With HSE, we obtain for scandium incorporated on the palladium sublattice (ScPd) (site 3 of 3) in tetragonal palladium sulfide (1 in 16) a calculated widest gap near the Fermi level of 0.904 eV and a calculated gap between filled and empty levels of 0.000 eV. In experiments on PdS (P42/m), the band gap is 1.6 eV (approximate, n-type). With rev-vdW-DF2, we obtain for a (110) slab of Sr-Ca-Au-Ag compound SrCaAuAg (about 8 Å thick, with Zn for the outermost Ag) a work function of 3.0 eV. With GGA-PBEsol, we obtain for the Zr-Ti-Fe-Cu compound ZrTi₂Fe₂Cu (space group I4mm, no. 107) a calculated band gap of 0.0 eV. With HSE, we obtain for tin incorporated on the tantalum sublattice (SnTa) in KNaTa₂O₆ (potassium sodium tantalum oxide) (space group Amm2, no. 38) (1 in 6) a calculated gap between filled and empty levels of 0.000 eV. With BEEF-vdW, we obtain for the (112̄0) AlGa₃PSb₃ surface (space group P3m1, no. 156) (10.5 Å film) (remark: doubtful: it includes the strain energy of another functional's geometry) a surface energy of 0.4 J/m². Calculations on the Fe-Pt compound FePt₅ (space group P4/mmm, no. 123) with TM yield a magnetic moment of 0.6 μB per atom. Calculations on Zn4Al3InN4O4 (space group P1) with GGA-PBEsol yield a formation energy of -1.3 eV per atom. With CHGNet 0.3.0 (machine-learned potential), we obtain for the (112̄0) Mg₂CaAsSb surface (space group P3m1, no. 156) (11.2 Å film) a surface energy of 0.4 J/m². With r²SCAN, we obtain for aluminum incorporated on the boron sublattice (AlB) in Rb₂B₂Se₇ (space group P1̄, no. 2) (1 in 8) a substitution energy of -1.7 eV. Calculations on the (001) α-cristobalite germanium dioxide surface (10.8 Å film) with GGA-PBEsol yield a calculated band gap of 2.1 eV. In experiments on bulk GeO2 (amorphous), the optical gap is 5.6 eV (absorption edge, fused glass). With HSE, we obtain for chromium incorporated on the vanadium sublattice (Cr_V) in scheelite scandium vanadate (1 in 4) a calculated gap between filled and empty levels of 2.473 eV, a net spin moment of the cell of 1 μB and a largest spin moment on one atom of 1.017 μB. Calculations on YHf₂N₃ (yttrium hafnium nitride) (space group P3̄m1, no. 164) with PET-OMAD-S (machine-learned potential) yield a formation energy of -2.0 eV per atom. With PBEsol+U, we obtain for aluminum incorporated on the cadmium sublattice (AlCd) in Cs₂CdNiF₆ (cesium cadmium nickel fluoride) (space group Fm3̄m, no. 225) (1 in 4) (remark: not the ground state) a net spin moment of the cell of 7.001 μB and a largest spin moment on one atom of 1.778 μB. Calculations on the neutral platinum vacancy (VPt) (site 2 of 4) in Hf-Pt-Sn compound HfPt₉Sn₂ (space group P4/mmm, no. 123) (24-atom cell) with GGA-PBEsol (remark: doubtful: the average over energy may be far from the value at the Fermi level itself, and can even change the other way) yield a density of states within about 0.4 eV of the Fermi level of 0.329 states/eV per atom. With r²SCAN, we obtain for a (001)-oriented surface of Au-In compound AuIn (space group Cmcm, no. 63) (6.4 Å film) a work function of 4.3 eV. With SOGGA, we obtain for a (112̄0)-oriented surface of Zr-Pd-Ag compound ZrPdAg (space group P6₃/mmc, no. 194) (9.4 Å film) a density of states within about 0.2 eV of the Fermi level of 0.893 states/eV per atom. Calculations on Hf₃ZnP (hafnium zinc phosphide) (space group Cmcm, no. 63) with GAM (remark: doubtful: it relaxed to a cell whose proportions differ from the given one's by over 8%) yield a volume of 19 Å³ per atom. Calculations on a (112̄0)-oriented surface of Co-Pd-Ni compound Co₂PdNi₄ (space group R3m, no. 160) (6.3 Å film) with GGA-PBEsol yield a mean distance to the nearest neighbour of 2.367 Å, a distance between the film's outermost nuclei of 5.548 Å and a shortest distance between two atoms of 2.294 Å. Calculations on the (110) ordered Sr₂.₅Ca₀.₅Zn₂ surface (space group P4/mmm, no. 123) (10.9 Å film) with rev-vdW-DF2 yield a calculated band gap of 0.0 eV. With r²SCAN, we obtain for Cd substituting for Cu (site 1 of 2) in Cu2SbTe3 (space group Cc) (1 in 12) a substitution energy of -0.7 eV. With HSE12s, we obtain for MnPdP (manganese palladium phosphide) (space group P4/nmm, no. 129) a calculated band gap of 0.0 eV. With HSE12s, we obtain for the (110) surface of Y3ScIn4 (space group P4/mmm) (7.7 Å film) a work function of 3.8 eV. With WC, we obtain for CdCN2 (space group I-42d) a formation energy of 0.1 eV per atom. Calculations on a (101̄0)-oriented surface of Y-Sc-Pd-In compound YSc₂Pd₄In (space group R3̄m, no. 166) (5.4 Å film) with MACE-MPA-0 (machine-learned potential) yield a surface energy of 1.0 J/m².